According to ωB97M-V//ωB97X-D3(BJ), the gas-phase dissociative electron attachment e⁻ + La(vinyl)Cl2 → LaCl2 + C2H3⁻ (remark: not checked against measurements) has a thermochemical reaction threshold ΔE(0 K) of 2.85 eV. At the r2SCAN-D4//ωB97X-D3(BJ) level, the gas-phase dissociative ionization e⁻ + TiCl2(NH2)2 → TiCl2(NH2) + NH2⁺ + 2 e⁻ (remark: not checked against measurements) shows a thermochemical reaction threshold ΔE(0 K) of 14.60 eV. According to r2SCAN+rVV10, one Ir atom on free-standing monolayer 1H-MoTe2 with one Te vacancy in the upper face (remark: not checked against measurements) has a through-sheet diffusion barrier from above, starting at the landing site of 3.18 eV and a crossing barrier from the lower face to the upper face, with the landed adatom as initial state of 0.04 eV. According to DFT (PBEsol), platinum at the coincidence-lattice interface between the (001) faces of Mo and TiN (one solute atom per 0.79 nm², matched at 8:9 surface cells, rotated by 45°, TiN strained by -0.7% and -0.7%) (remark: the same calculation in r2SCAN missed its lab check; an idealized interface, with no sites tried inside the TiN) has a change in ideal work of separation per segregant atom, Rice-Wang thermodynamic model, segregant on the TiN fracture surface (negative if embrittling) of 4.50 eV. At the r2SCAN meta-GGA level, an H atom (of a hydroxyl; nearest O at 1.008 and 1.60 Å; its O has Ga at 1.96 Å (which has 5 O), In at 2.09 Å (6 O)) at interstitial H (charge +1; as a hydroxyl; nearest metals Ga at 2.5 Å, Ga at 2.7 Å, In at 2.7 Å, In at 2.7 Å and Ga at 2.8 Å) in a-InGaO (In:Ga = 1:1) (remark: such values missed their lab check, which had only other elements; a learned potential made the glass) shows a ²H quadrupole coupling constant C_Q of 0.173 MHz and a η (EFG) of 0.06. According to r2SCAN on r2SCAN+rVV10 geometries, N dopant on the O site at the 180° (010) domain wall in orthorhombic Pca2_1 HfO₂ (with the tetragonal pattern reversed and the polar layers in register, which is locally Pbca, at +1% biaxial strain across the polar axis, charge -1, defect at (0.25, 0.75, 0.25) of the non-polar parent's cell, 3-fold O site, one defect per 53 Å² of wall, wall moving with oxygen crossing the cation plane) (remark: not checked against measurements) has a clean-wall barrier for an equal wall area of 0.898 eV. According to r2SCAN+rVV10, wurtzite-phase AlN in which 12.5% of the cations are replaced by magnesium and 12.5% by zirconium, with every second basal cation layer left undoped (stress-free, Al36Mg6Zr6N48 cell) has a cell volume per cation of 22.44 Å3, a lattice constant ratio (c/a) of 1.584 and a mean dimensionless internal parameter, u of 0.3849. At the HISS level, oxygen interstitial (O_i) in amorphous InGaZnO₄ (at a site where it rests at charge 0 as a peroxide ion, with O bonded to In at 2.12 Å, In at 2.16 Å, and O bonded to In at 2.11 Å, Fermi level at the conduction band minimum, against ½O2) (remark: a learned potential made the glass; not checked against measurements, and a related check on crystals missed; a single hole may be bound too weakly; one site in one model) shows an E_form, charge state -1 of -0.36 eV. At the RPBE//rev-vdW-DF2 level, the decomposition of adsorbed MoO₂Cl₂ to adsorbed MoOCl₂ and adsorbed O on silicon-terminated tetragonal MoSi₂(112) with 7.3 preadsorbed oxygen atoms per square nanometer (1.24 nm² cell) (remark: the surface itself rearranges; an adsorbed state may be short-lived; it may split as it lands; the layer has a lower arrangement that the search missed; may include a further rebuilding of the surface; only an estimate, as no saddle converged) shows an E_TS − E_IS, with the adsorbed reactant as initial state of 0.25 eV. At the transition-state theory on HSE06-D3(BJ)//r2SCAN+rVV10 level, the reaction OH* + Si(nBu)(OH)3 → C4H11O3Si* + H2O (Si(nBu)(OH)3 = butyltrihydroxysilane) on SiOCH model surface of methylated a-SiO₂ (2.8 Si-CH₃/nm², 1.4 OH/nm²) (1.45 nm² cell, gas at 10 Pa) (remark: r2SCAN+rVV10 missed its lab check on sticking probabilities; one patch of a glass that a learned potential made; the slab may have a lower form; with estimated vibrations) shows a common logarithm of the forward reaction rate coefficient (per second, from the adsorbed state) at 250 °C of -1.5. At the DFT-LDA level, a periodic stack of TiO₂ and GeO₂ (001) layers sharing one rutile lattice (3 and 1 cation planes in turn, stress-free, space group Amm2, the ideal rutile cell's axes a ≤ b) (remark: the same calculation in PBEsol on the r2SCAN+rVV10 structure missed its lab check) shows a high-frequency dielectric constant along a of 6.38, a relative permittivity at optical frequencies for E ∥ b of 6.38 and a cc component of the high-frequency dielectric tensor ε_∞ of 7.59. According to harmonic transition-state theory on rev-vdW-DF2, the reaction AlH3(N(CH3)3)* → AlH3* + N(CH3)3* on Al/Ni-terminated NiAl(110) precovered with 8.5 CO per nm² (0.94 nm² cell) (remark: this method missed its lab check on clean surfaces' barriers; only an estimate, as no saddle converged; may be too fast, as any rise to the separated fragments isn't counted) has a log10 k_fwd (s⁻¹) at 200 °C of 1.7, a log10 k_fwd (s⁻¹) at 300 °C of 3.9, a log10 k_fwd (s⁻¹) at 400 °C of 5.5 and a log10 of the reactive sticking probability at 300 °C, assuming no blocking by the layer of -8.5. At the RPBE on r2SCAN+rVV10 geometries level, a single In adatom on free-standing monolayer h-BN with an H-terminated six-atom ring vacancy (6 rim atoms, one H each) (remark: the same calculation in r2SCAN+rVV10 missed its lab check) shows an E_bind at the most favourable binding site, free-atom reference, positive when bound of 0.05 eV, an energy of the transition state for crossing the sheet, with the free atom as zero of 1.38 eV, an energy at the most stable site relative to an adatom on the pristine sheet of -0.16 eV and a transition-state energy for passing through the sheet, relative to an adatom on the pristine sheet of 1.28 eV. At the DFT (PBEsol) level, the band of the C-C stretch of CH3 bonded to C (mixed with the rock of CH3 bonded to N; rock of CH3 bonded to C; one mode per cell) at the reacting site after the step Si-H* + Hf(NEtMe)4 → Si-NEtMe* + HfH(NEtMe)3 on Si(100)-(2×1)-H phase with all dimers doubly occupied as H–Si–Si–H (1.2 nm² cell) (remark: not checked against measurements; the product may have lower forms; rough, from few k-points) shows an integrated IR absorption intensity per cell, summed over both in-plane polarisations of 33 km/mol. According to r2SCAN+rVV10, a single HCl molecule on freestanding graphene with a pore formed by removing one six-carbon ring and capping each of the 6 edge atoms with one H (at the transition state for passing through) has a COM–sheet midplane separation of 0.11 Å, a centre-of-mass distance from the centre of the defect measured parallel to the sheet of 0.01 Å, an acute angle between the line from the molecule's Cl to its H and the sheet's normal of 77 degrees, a Bader net charge Q_mol on the molecule of 0.00 e, a shortest distance from the molecule's H to the sheet's H of 1.75 Å and a minimum molecule–sheet distance d(Cl_mol–H_sheet) of 2.10 Å. According to r2SCAN meta-GGA, a Ga atom (bonded to 3 O and 1 H; to 4 O without the defect; 1.76 Å from the defect) at an O vacancy holding two H (charge +2; as one H on metal and a hydroxyl; the missing O was bonded to 2 Ga and 1 Zn; nearest metals Ga at 1.8 Å, Ga at 1.9 Å, Zn at 2.3 Å, Zn at 2.7 Å and Zn at 3.6 Å) in a-GaZnO (Ga:Zn = 1:2) (remark: such values missed their lab check; a learned potential made the glass) has a ⁷¹Ga C_Q of -32.9 MHz and a η (EFG) of 0.87. At the RPBE//r2SCAN+rVV10 level, the reaction PH3(g) + Cl* → PH2* + HCl(g) (exchange with a surface group; the two bonds swap partners) at a surface Ge atom on Cl/Ge(111) (1.25 nm² cell) (remark: not checked against measurements; a higher saddle may lie on the way; the saddle covers only a later part of the step) shows an activation barrier from the adsorbed state of 2.12 eV, a transition-state energy relative to the separated reactants of 2.18 eV, a ΔE‡_rev (adsorbed products) of 1.91 eV and a maximum uphill energy along the full pathway through desorption, from any state to any later one of 2.18 eV. At the a collision-limit estimate on CCSD(T)//PBE0-D3(BJ) level, the gas-phase reaction Al(allyl)Cl2 → AlCl2 + allyl (remark: not checked against measurements; the program warned about an electronic state) shows a log10(k∞,max/s⁻¹) at 200 °C of -12.3, a log10(k∞,max/s⁻¹) at 300 °C of -6.9 and a log10(k∞,max/s⁻¹) at 400 °C of -3.1. According to DFT (PBEsol), S at the [1̄11] Σ13 (431) symmetric tilt grain boundary in fcc Cu (one solute atom per 0.98 nm²) (remark: only its sign in r2SCAN was checked against measurements) has a change in Griffith work of interfacial separation per solute atom (Rice-Wang, negative if embrittling), solute at the energetically preferred site on either fracture surface of -1.35 eV. At the r2SCAN meta-GGA level, face-centred cubic rhodium (100) surface carrying one titanium adatom per surface cell (116 Å² surface cell) shows a mean Rh–Ti bond distance across the interface between added atoms and substrate of 2.56 Å. At the r2SCAN+rVV10//rev-vdW-DF2 level, the reaction WBr5(g) → W(s) + 5/2 Br2(g) (remark: this method missed its lab check, putting depositions too far uphill) shows a reaction energy without zero-point or thermal corrections of 3.61 eV, a free energy of reaction, ΔG_r, at 200 °C and a partial pressure of 1 bar for each gas of 2.70 eV, a free energy of reaction, ΔG_r, at 300 °C and a partial pressure of 1 bar for each gas of 2.53 eV and a free energy of reaction, ΔG_r, at 400 °C and a partial pressure of 1 bar for each gas of 2.36 eV. According to HSE06 on r2SCAN geometries, an O atom (bonded to 1 In and 3 Zn; 2.69 Å from the defect) at interstitial H (charge -1; as H on metal; nearest metals In at 1.8 Å, In at 2.0 Å, In at 2.9 Å, Zn at 3.0 Å and Zn at 3.0 Å) in amorphous In-Ga-Zn oxide (In:Ga:Zn = 1:1:2) (remark: such values missed their lab check; a learned potential made the glass; usually not the lowest form at this charge; includes a lasting rearrangement of the glass) has a nuclear quadrupole coupling constant C_Q of ¹⁷O of 2.12 MHz. At the ωB97M-V//ωB97X-D3(BJ) level, gaseous TaCl4(NMe2) (name: tetrachloro(dimethylamido)tantalum) (remark: not checked against measurements) shows a vertical ionisation energy (VIE) of 9.75 eV, an adiabatic ionisation potential (AIP) of 8.55 eV, an EA_v of 1.84 eV, an adiabatic electron affinity of 2.13 eV and a vertical detachment energy of the anion of 2.51 eV. According to r2SCAN meta-GGA, interstitial O in a stack with an a-SiO₂ dielectric, TiN(001) top and bottom electrodes and 1.7 extra O per nm² (2.0 Å from the electrode's outer plane at interface 1, 8.6×10¹³ per cm²) (remark: one site in one model; only its sign was checked against measurements) has an electron injection barrier shift (positive = EWF increase) of 0.38 eV.